Simulation summary

ωB97M-V//ωB97X-D3(BJ) predicts that the gas-phase ion-pair formation e⁻ + PdMe2(PMe3) → PdMe2⁻ + PMe3⁺ + e⁻ (remark: not checked against measurements) has a thermochemical threshold at 0 K of 8.19 eV.

ωB97M-V//ωB97X-D3(BJ) gives the gas-phase ion-pair formation e⁻ + LaCp2(SH) → LaCp2⁺ + SH⁻ + e⁻ (remark: not checked against measurements) a thermochemical threshold at 0 K of 6.40 eV.

ωB97M-V//ωB97X-D3(BJ) gives the gas-phase dissociative ionization e⁻ + TeH(NHtBu) → Te(NHtBu)⁺ + H + 2 e⁻ (remark: not checked against measurements; a ground state's spin is unsure; spin-contaminated) a thermochemical threshold at 0 K of 10.05 eV.

CCSD(T)//ωB97X-D3(BJ) gives the gas-phase dissociative ionization e⁻ + SeMe(OSiMe3) → Se(OSiMe3)⁺ + CH3 + 2 e⁻ (remark: not checked against measurements) a thermochemical threshold at 0 K of 10.67 eV.

B2GP-PLYP-D3(BJ)//ωB97X-D3(BJ) gives the gas-phase dissociative ionization e⁻ + MnEt(CO)4 → MnEt(CO)3 + CO⁺ + 2 e⁻ (remark: not checked against measurements) a thermochemical threshold at 0 K of 15.81 eV.

B2GP-PLYP-D3(BJ)//ωB97X-D3(BJ) gives the gas-phase dissociative electron attachment e⁻ + CrO2(OH)(OtBu) → CrO2(OH)⁻ + OtBu (remark: not checked against measurements; the double hybrid and the other functionals disagree) a thermochemical threshold at 0 K of 2.25 eV.

CCSD(T)//ωB97X-D3(BJ) predicts that the gas-phase dissociative electron attachment e⁻ + CrOCl4 → CrOCl3⁻ + Cl (remark: not checked against measurements; some of this molecule's thresholds have a large triples correction) has a thermochemical threshold at 0 K of -3.73 eV.

CCSD(T)//ωB97X-D3(BJ) gives the gas-phase dissociative ionization e⁻ + BMe2(OSiMe3) → BMe(OSiMe3) + CH3⁺ + 2 e⁻ (remark: not checked against measurements) a thermochemical threshold at 0 K of 14.11 eV.

PBE0-D3(BJ)//ωB97X-D3(BJ) predicts that the gas-phase dissociative ionization e⁻ + CrO2(NMe2)2 → CrO2(NMe2) + NMe2⁺ (rearranged) + 2 e⁻ (remark: not checked against measurements; the double hybrid and the other functionals disagree) has a thermochemical threshold at 0 K of 8.12 eV.

CCSD(T)//ωB97X-D3(BJ) gives the gas-phase dissociative electron attachment e⁻ + Ta(NMe2)2 → Ta(NMe2)⁻ + NMe2 (remark: not checked against measurements) a thermochemical threshold at 0 K of 3.76 eV.

B2GP-PLYP-D3(BJ)//ωB97X-D3(BJ) gives the gas-phase dissociative ionization e⁻ + Ru(vtms)(CO)3 → Ru(CO)3⁺ + SiMe3(vinyl) + 2 e⁻ (vtms: vinyltrimethylsilane) (remark: not checked against measurements) a thermochemical threshold at 0 K of 9.64 eV.

PBE0-D3(BJ)//ωB97X-D3(BJ) gives the gas-phase dissociative ionization e⁻ + NbF5(PMe3) → NbF4(PMe3)⁺ + F + 2 e⁻ (remark: not checked against measurements) a thermochemical threshold at 0 K of 11.79 eV.

PBE0-D3(BJ)//ωB97X-D3(BJ) predicts that the gas-phase dissociative ionization e⁻ + PtCl2(PMe3) → PtCl(PMe3) + Cl⁺ + 2 e⁻ (remark: not checked against measurements; includes a large, rough spin-orbit shift) has a thermochemical threshold at 0 K of 16.44 eV.

ωB97M-V//ωB97X-D3(BJ) gives the gas-phase dissociative ionization e⁻ + MgCp(vinyl) → MgCp⁺ + C2H3 + 2 e⁻ (remark: not checked against measurements) a thermochemical threshold at 0 K of 9.63 eV.

B2GP-PLYP-D3(BJ)//ωB97X-D3(BJ) gives the gas-phase dissociative ionization e⁻ + Ta(NMe2)3 → Ta(NMe2)2 + NMe2⁺ (rearranged) + 2 e⁻ (remark: not checked against measurements) a thermochemical threshold at 0 K of 9.59 eV.

ωB97M-V//ωB97X-D3(BJ) predicts that the gas-phase dissociative ionization e⁻ + Cu(MeCp)2 → Cu(MeCp)⁺ + MeCp + 2 e⁻ (remark: not checked against measurements) has a thermochemical threshold at 0 K of 9.17 eV.

CCSD(T)//ωB97X-D3(BJ) gives the gas-phase dissociative ionization e⁻ + YEt2(NH2) → YEt2 + NH2⁺ + 2 e⁻ (remark: not checked against measurements) a thermochemical threshold at 0 K of 15.45 eV.

PBE0-D3(BJ)//ωB97X-D3(BJ) gives the gas-phase ion-pair formation e⁻ + Hf(vinyl)(NMe2)3 → Hf(vinyl)(NMe2)2⁺ + NMe2⁻ + e⁻ (remark: not checked against measurements) a thermochemical threshold at 0 K of 9.04 eV.

r2SCAN-D4//ωB97X-D3(BJ) gives the gas-phase dissociative ionization e⁻ + MgCp(NHtBu) → MgCp⁺ + NHtBu + 2 e⁻ (remark: not checked against measurements) a thermochemical threshold at 0 K of 9.68 eV.

CCSD(T)//ωB97X-D3(BJ) gives the gas-phase dissociative ionization e⁻ + BMe2(CH2tBu) → BMe(CH2tBu) + CH3⁺ + 2 e⁻ (remark: not checked against measurements) a thermochemical threshold at 0 K of 14.09 eV.

B2GP-PLYP-D3(BJ)//ωB97X-D3(BJ) gives the gas-phase dissociative electron attachment e⁻ + SeCl(NHtBu) → SeCl⁻ + NHtBu (remark: not checked against measurements) a thermochemical threshold at 0 K of 0.19 eV.

CCSD(T)//ωB97X-D3(BJ) predicts that the gas-phase dissociative ionization e⁻ + Ir(CO)(PMe3) → Ir(CO)⁺ + PMe3 + 2 e⁻ (remark: not checked against measurements) has a thermochemical threshold at 0 K of 11.02 eV.

CCSD(T)//ωB97X-D3(BJ) predicts that the gas-phase dissociative electron attachment e⁻ + SnMe3(NHMe) → SnMe3 + NHMe⁻ (remark: not checked against measurements) has a thermochemical threshold at 0 K of 2.62 eV.

r2SCAN-D4//ωB97X-D3(BJ) predicts that the gas-phase dissociative electron attachment e⁻ + ScCl2(NHtBu) → ScCl(NHtBu)⁻ (rearranged) + Cl (remark: not checked against measurements) has a thermochemical threshold at 0 K of 4.60 eV.